Simulation summary

We ran DFT-PBEsol on Zn4InGaO7 (space group P63/mmc, No. 194) and found that its bulk modulus is 157 GPa.